First-principles data

According to HSE06//r2SCAN+rVV10, Si(100)-(2×1), with one Br on each dimer atom, after replacing 0.8 Br per nm² by F (1.18 nm² cell) (remark: r2SCAN+rVV10 missed its lab check on level shifts) has a shift of the vacuum level from the unmodified surface (against the potential deep in the slab) of 0.07 eV.
According to RPBE//r2SCAN+rVV10, Ge(111), with one Cl on each top Ge atom, after adsorbing 3.2 Cl per nm² (1.25 nm² cell) (remark: a rebuilt layer, which a real surface needn't reach; r2SCAN+rVV10 missed its lab check on level shifts) has a shift of the vacuum level from the unmodified surface (against the potential deep in the slab) of 0.27 eV.